DFT results

Task: estimate the PBEsol result for randomly placed C atoms on N sites in W2N (space group I41/amd) (3.1 per 100 lattice sites, or 9% of the N sites).
Answer: RMS atomic displacement from lattice sites 0.03 Å and largest principal strain against the perfect crystal at equal volume (in any cell, uncertain by up to 2 points) 0.8 %

Q: What does scalar-relativistic r²SCAN give for an isolated system of one neutral zinc atom and one neutral germanium atom (lowest potential curve found, separated-atom asymptote set to zero) (remark: not checked against measurements)?
A: The V(r = 0.6 Å) is 835.1 eV, the V(r = 0.7 Å) is 483.4 eV, the V(r = 0.8 Å) is 289.8 eV, the V(r = 0.9 Å) is 170.7 eV, the V(r = 1 Å) is 101.4 eV and the V(r = 1.1 Å) is 62.10 eV.

Task: estimate the transition-state theory on r²SCAN+rVV10 (no better than guessing on published processes) result for the initial uptake of isopropoxodimethylaluminium after the inhibitor bis(dimethylamino)dimethylsilane (100 Pa; a layer with a one-molecule gap in each cell wherever it stays) on Cu(111) (clean) vs. a-Al2O3 (7.2 OH nm⁻²) (precursor supplied at 10 Pa) (remark: this method missed its lab check on sticking probabilities; first steps on ideal surfaces, not a film's selectivity; one patch of a glass that a learned potential made; the slab has a lower form; this approach missed its lab check on selectivity).
Answer: log10 of the relative uptake rate on Cu(111) versus Al2O3 at 150 °C 0.0

Task: estimate the PBE0-D3(BJ) on r²SCAN+rVV10 geometries result for the reaction Si-O + HF → Si-F + H-O of one molecule with one Si-O bond in amorphous organosilicate dielectric (SiCOH) averaging 0.67 methyl groups per silicon atom (simulated as Si27C18O45H54) (one bond chosen as representative, 1.63 Å long, coordination 3 O + 1 C at the attacked Si and 2 Si at the leaving O, angle at that O 145°) (remark: the glass is a bond-switching model).
Answer: calculated supercell bandgap at the Γ point prior to insertion of the molecule 7.91 eV, calculated supercell band gap at Γ with the unreacted molecule nearby 7.95 eV, calculated Γ-point band gap of the cell at the transition state 7.72 eV and calculated zone-centre energy gap of the cell at the product geometry 7.99 eV

Q: What does r²SCAN+rVV10 give for the reaction AlCH3(g) → AlCH3* (adsorption of a growth species) on pristine AlN(11-20) (1.07 nm² supercell) (remark: not checked against measurements)?
A: The adsorption energy (negative if bound) is -3.14 eV.

Q: What does r²SCAN give for nitrogen substituting for oxygen neighboring a missing aluminum atom (N_O–V_Al) in theta-aluminum(III) oxide (charge +3, at a 3-fold site of O, Cs symmetry, local vibrational mode: the highest of 2)?
A: The fraction of the mode's kinetic energy localized on the defect's N atom is 0.71, the fraction of the mode's kinetic energy on an O atom 1.33 Å from the defect's N (larger fraction of 2 such atoms) is 0.12 and the KE(O)/KE(mode) for O at 1.33 Å from defect N (lower ratio of 2 such atoms) is 0.11.

Task: estimate the RPBE//r²SCAN+rVV10 result for the reaction Y* + 3 F* + HCl(g) → Y vacancy + YF2Cl(g) + HF(g) at a top Y atom (originally bonded to 8 F) on (010) YF3 (1.66 nm² surface cell) (remark: r2SCAN+rVV10 missed its lab check on which materials etch).
Answer: overall reaction energy, normalized per atom removed 3.56 eV

Q: What does LC-ωPBE-D3(BJ)/SMD//B3LYP-D4 with no outer waters give for the aqueous equilibrium [In(H2O)6]³⁺ + C2H2N3⁻ ⇌ [In(C2H3N3)(OH)(H2O)4]²⁺ + H2O (ligand, in any protonation state: 1,2,3-triazole) (remark: the same calculation in ωB97M-V/SMD missed its lab check; the method's mean absolute error on like measurements is 8.8 log units)?
A: The log10 of the stability constant at 25 °C is 17.1.

Task: estimate the harmonic transition-state theory on RPBE//rev-vdW-DF2 result for RuO(CH2CHCHCH2)* → RuO* + CH2CHCHCH2* on Ru(0001).
Answer: log10 of the forward rate constant in s⁻¹ at 200 °C 7.7, log10 of the forward rate constant in s⁻¹ at 300 °C 8.7, log10 of the forward rate constant in s⁻¹ at 400 °C 9.4 and 300 °C reverse rate constant per site at unit coverages, log10(k/s⁻¹) 7.2

Task: estimate the r²SCAN ΔSCF on r²SCAN+rVV10 geometries result for a Hf atom (in C6H18HfN3; bonded to 3 N, and to 2 O of the surface) of the adsorbed product of the step Hf(NMe2)4 → Hf(NMe2)3* + NMe2* on clean h-La2O3(0001) surface (0.83 nm⁻² coverage) (remark: not checked against measurements; the product may have lower forms; a little less sure, as it converged slowly; less sure for a transition metal in a compound).
Answer: Hf 4f7/2 core-level shift referenced to Hf bound to 4 N in gaseous TDMAH -0.95 eV and final-state (screening) part of the Hf 4f7/2 shift (relative to Hf bonded to 4 N in gaseous Hf(NMe2)4) -0.84 eV

Q: What does PBEsol on r²SCAN+rVV10 geometries give for a free-standing (010) film of 10 cation layers cut from β (C2/m) Ga2O3 (indexed on a 12.2 × 3.0 × 5.8 Å cell, with 3 HF taken up on each face per 69 Å² cell) (remark: not checked against measurements; sensitive to the arrangement of H)?
A: The vacuum-level difference ΔE_vac between the two sides (absolute value) is 0.00 eV.

Q: What does optB88-vdW//r²SCAN+rVV10 give for the reaction Ru(C6H6)(chd) → C12H13Ru* + H* (by C-H scission; Ru(C6H6)(chd) = (benzene)(1,3-cyclohexadiene)ruthenium) on amorphous WO3 with 4.1 OH per nm² (a model of tungsten's native oxide) (1.46 nm² cell) (remark: r2SCAN+rVV10 missed its lab check on barriers; a lower path may exist; one patch of a glass that a learned potential made)?
A: The activation barrier from the adsorbed state is 1.59 eV and the apparent activation energy relative to the separated reactants is 0.44 eV.

Q: What does LDA give for w-Al0.67Sc0.33N:Ga with Ga at 16.7% of cation sites ((0001) epitaxial film, +3% biaxial strain, alloy modeled by one Al24Sc16Ga8N48 SQS) (remark: the same calculation in r2SCAN+rVV10 missed its lab check)?
A: The high-frequency dielectric constant perpendicular to the c axis is 5.66 and the out-of-plane optical dielectric constant (parallel to c) is 6.04.

Task: estimate the transition-state theory on rev-vdW-DF2//r²SCAN+rVV10 result for the reaction Ru(dmbd)(CO)3 → Ru(dmbd)(CO)2* + CO* (Ru(dmbd)(CO)3 = tricarbonyl(2,3-dimethylbutadiene)ruthenium) at a full inhibitor layer of acetylacetone (enol) (bound by Hacac → C5H7O2* + ½ H2; 3.4 per nm²) on clean (100)-oriented TiN surface (1.78 nm² supercell, gas pressure 10 Pa) (remark: not checked against measurements; from a constrained structure, not a true saddle; with estimated vibrations).
Answer: log10 of the reactive sticking probability at 250 °C -42.0

Q: What does B2GP-PLYP-D3(BJ)//ωB97X-D3(BJ) give for the gas-phase dissociation TiCp2 → TiCp + Cp (remark: not checked against measurements; a ground state's spin is unsure)?
A: The bond cleavage energy at 0 K is 4.90 eV.

Task: estimate the PBE0-D3(BJ) result for gaseous Nb(nPr)F4.
Answer: dipole moment of the molecule, μ 2.20 D, HOMO level -8.48 eV, calculated E_LUMO − E_HOMO 5.72 eV, zero-point correction 268.6 kJ/mol, standard-state entropy at 298 K 433 J/(mol K) and harmonic vibrational frequency of the most intense IR band 705 1/cm

Task: estimate the PBEsol result for polar orthorhombic (Pca21) ZrO2 ((101) film at -2% biaxial strain, single domain, axis 1 the long one and 3 along the polarization as counted from fluorite) (remark: not checked against measurements).
Answer: stiffness matrix element C11 405 GPa, stiffness matrix element C22 363 GPa, stiffness matrix element C33 362 GPa, stiffness matrix element C23 129 GPa, stiffness matrix element C13 128 GPa and stiffness matrix element C12 176 GPa

Task: estimate the HSE06 ΔSCF on r²SCAN geometries result for boron at a substitutional site neighboring the fluorine interstitial (B_Ge–F_i) in germanium (at the measured lattice, charge 0, atom: B with 1 F at 1.50 Å and 3 Ge at 2.13 to 2.14 Å, part of the defect) (remark: such values missed their lab check, which had only other elements; one k-point can split like atoms by about 0.3 eV).
Answer: B 1s core-level binding energy shift relative to substitutional B on the Ge site in charge state -1 1.41 eV

Task: estimate the transition-state theory on optB88-vdW//r²SCAN+rVV10 result for the reaction O-H* + SiMe3(OMe) → O-SiMe3* + MeOH (SiMe3(OMe) = methoxytrimethylsilane) on methylated a-SiO2 (SiOCH model) with 2.8 Si-CH3 and 1.4 OH per nm² (1.45 nm² supercell, gas pressure 10 Pa) (remark: r2SCAN+rVV10 missed its lab check on sticking probabilities; one patch of a glass that a learned potential made; the slab may have a lower form).
Answer: log10 of the net rate per site in s⁻¹ at 150 °C, ignoring competing reactions -7.1, log10 of the net rate per site in s⁻¹ at 250 °C, ignoring competing reactions -6.2, log10 of the net rate per site in s⁻¹ at 350 °C, ignoring competing reactions -5.5 and log10 of the net rate per site in s⁻¹ at 450 °C, ignoring competing reactions -5.1

Task: estimate the HSE06 on r²SCAN geometries result for an O atom (bonded to 1 In and 3 Ga; 3.79 Å from the defect) at an O vacancy (charge +2; the missing O was bonded to 3 In and 1 Ga; nearest metals Ga at 2.1 Å, In at 2.4 Å, In at 2.6 Å, Ga at 3.2 Å and In at 3.3 Å) in a-InGaO (In:Ga = 2:1) (remark: such values missed their lab check; a learned potential made the glass).
Answer: ¹⁷O NMR quadrupolar coupling parameter C_Q -2.53 MHz

Task: estimate the r²SCAN + SOC + Boltzmann transport with a constant mean free path result for SrGa2H2 (space group P-3m1) (r2SCAN structure) (remark: the same calculation in r2SCAN missed its lab check; its Fermi surface is small, so slight doping could change this greatly; the mean Hall coefficient's sign depends on the scattering that is assumed).
Answer: ordinary Hall coefficient R_0 at 295 K in a weak field parallel to a (negative for electron-like carriers) -139 ×10⁻¹⁰ m³/C, weak-field ordinary Hall constant at 295 K for a c-axis field (positive if hole-like) 76.2 ×10⁻¹⁰ m³/C and direction-averaged ordinary low-field Hall coefficient R_H at 295 K (negative for electrons) -67.3 ×10⁻¹⁰ m³/C

Task: estimate the HSE06 result for copper substituting for zinc (Cu_Zn) in ordered inverse spinel dizinc stannate (space group P4122, no. 91) (lattice site of multiplicity 4 and Wyckoff letter a, bonded to 6 O, bond lengths averaging 2.13 Å) (remark: this charge state isn't settled).
Answer: shortest Cu–O separation, defect charge +1 1.98 Å, off-centre displacement of the Cu atom at charge +1 0.09 Å, shortest Cu–O separation, defect charge 0 2.01 Å and off-centre displacement of the Cu atom at charge 0 0.06 Å

Q: What does RPBE + defect scattering theory give for Cu on Al's site in Al3Ti (space group I4/mmm) (the 4d Al site, D022 structure) (remark: not checked against measurements)?
A: The average residual resistivity per at.% over crystal directions, dilute limit is 5.78 μΩ cm per at.%.

Task: estimate the rev-vdW-DF2 result for Al solute at the Cu(111)∥BLG coincidence-lattice interface (0.66 nm² per solute atom, 12:13 coincidence of surface unit cells, 16.1° in-plane rotation, strain in graphene of -1.5% and -1.5%) (remark: the same calculation in r2SCAN missed its lab check; an idealized interface, with no sites tried inside the graphene).
Answer: change in work of separation per solute atom (Rice-Wang model, solute left on the graphene surface, negative for embrittlement) 3.09 eV